Calculated properties

[DFT-r2SCAN] W₂C (tungsten hemicarbide) in P3̄1m, Fe incorporated on the C sublattice (FeC), the lowest of the inequivalent sites: QTAIM atomic charge q(Fe) = -0.53 e, local magnetic moment on Fe = 0 μB, V_rel = 8.4 Å³, shortest Fe-W interatomic distance = 2.20 Å
[DFT-r2SCAN] Ni₃Si (trinickel silicide) in Pm3̄m, interstitial Fe diffusion: Bader charge on Fe at the saddle point = 0.05 e, magnetic moment of Fe at the transition state = 2.40 μB, relaxation volume at the saddle point = 21.4 Å³, minimum Fe-Ni distance at the transition state = 2.07 Å, minimum Fe-Si distance at the transition state = 2.25 Å
[DFT-r2SCAN] IrAl in Pm-3m, Fe on Al's site: QTAIM atomic charge q(Fe) = 0.83 e, local magnetic moment on Fe = 3.26 μB, V_rel = 0.3 Å³, shortest Fe-Ir interatomic distance = 2.61 Å, shortest Fe-Al interatomic distance = 2.98 Å
[r2SCAN on r2SCAN+rVV10 geometries] α-cristobalite SiO2(101) with 4.9 single silanols per nm², Fe atom (in FeHS; bonded to S, and to 2 O of the surface) of the adsorbed product of the step O-Fe(C5H5)* + H2S → O-Fe(SH)* + CpH (earlier: FeCp2 binds at O-H and loses Cp as CpH), coverage 0.61 per nm² (remark: the product may have lower forms; less sure, as electrons probably drifted into a level that the hole pulls down): final-state partial charge on Fe from Bader analysis, including the charge of the core hole = 1.35 e, spin moment on the iron atom in the core-hole final state = 2.72 μB, extra electrons in the adsorbate's Bader volumes with the core hole relative to the ground state (overestimate of charge transfer) = 0.41
[DFT-r2SCAN] an extra Fe atom in hydrogenated amorphous silicon carbonitride (SiCN:H) with 39% H, charge +1, mean over cells' lowest sites (remark: the glass is a bond-switching model): Bader effective charge of Fe, positive for electron loss = 0.74 e, net magnetic moment (spin) = 3 μB
[DFT-r2SCAN] Ta2C in P-3m1, interstitial Fe: QTAIM atomic charge q(Fe) = -1.34 e, local magnetic moment on Fe = 1.78 μB, V_rel = 15.0 Å³, shortest Fe-Ta interatomic distance = 2.33 Å, shortest Fe-C interatomic distance = 2.48 Å
[DFT-r2SCAN] AlOs in Pm3̄m, vacancy-mediated Fe diffusion, on Al's site, paired with a vacancy of Al: Bader charge on Fe at the saddle point = 0.71 e, magnetic moment of Fe at the transition state = 3.27 μB, relaxation volume at the saddle point = 1.2 Å³, minimum Fe-Os distance at the transition state = 2.37 Å